{"compound": "BaTlAsO4", "space_group": "Pnma, #62", "method": "HSE06", "calculated direct gap Eg^dir [eV]": 5.16, "calculated Eg^SOC [eV]": 4.71}
{"compound": "LaSbS3", "space_group": "P2_1/m, #11", "method": "r2SCANh", "calculated bandgap energy [eV]": 2.50}